Calculations on the Pt$_3$Hf–amorphous HfO$_2$ interface with r²SCAN (remark: a learned potential made the glass) yield a work function of the parted electrode of 4.395 eV and a unrelaxed work of separation of 2.334 J/m².
With r²SCAN, we obtain for the crystalline Hf$_3$Zr–amorphous Al$_2$O$_3$ interface, with 7 O/nm² at the interface (remark: a learned potential made the glass) a work function of the parted electrode of 3.881 eV and a unrelaxed work of separation of 2.353 J/m².
With r²SCAN, we obtain for the largely disordered ScZn–amorphous HfO$_2$ interface, with 4.5 O/nm² at the interface (remark: a learned potential made the glass) a work function of the parted electrode of 3.527 eV.
With r²SCAN, we obtain for the crystalline MoAlN$_2$–amorphous ZrO$_2$ interface, with 7 O/nm² at the interface (remark: a learned potential made the glass) a work function of the parted electrode of 5.856 eV.
With r²SCAN, we obtain for the crystalline TaTiC$_2$–amorphous ZrO$_2$ interface, with 2 O/nm² at the interface (remark: a learned potential made the glass) a work function of the parted electrode of 5.828 eV and a unrelaxed work of separation of 3.920 J/m².
Calculations on the Re$_3$Pd–amorphous Al$_2$O$_3$ interface with r²SCAN (remark: a learned potential made the glass) yield a work function of the parted electrode of 4.444 eV and a unrelaxed work of separation of 1.695 J/m².
Calculations on the crystalline MoVN$_2$–amorphous ZrO$_2$ interface with r²SCAN (remark: a learned potential made the glass) yield a work function of the parted electrode of 3.429 eV and a unrelaxed work of separation of 2.061 J/m².
With r²SCAN, we obtain for the largely disordered Lu$_3$Al–amorphous ZrO$_2$ interface, with 7 O/nm² at the interface (remark: a learned potential made the glass) a work function of the parted electrode of 3.285 eV.
With r²SCAN, we obtain for the crystalline RuTi–amorphous ZrO$_2$ interface, with 7 O/nm² at the interface (remark: a learned potential made the glass) a work function of the parted electrode of 4.427 eV and a unrelaxed work of separation of 3.706 J/m².
Calculations on the crystalline HfMoC$_2$–amorphous HfO$_2$ interface, with 2 O/nm² at the interface with r²SCAN (remark: a learned potential made the glass) yield a work function of the parted electrode of 4.806 eV and a unrelaxed work of separation of 3.311 J/m².
Calculations on crystalline Hf on amorphous ZrO2 with r²SCAN (remark: a learned potential made the glass) yield a work function of the parted electrode of 4.220 eV and a unrelaxed work of separation of 4.746 J/m².
Calculations on the crystalline Ta$_3$ZrN$_4$–amorphous ZrO$_2$ interface with r²SCAN (remark: a learned potential made the glass) yield a work function of the parted electrode of 4.684 eV and a unrelaxed work of separation of 1.093 J/m².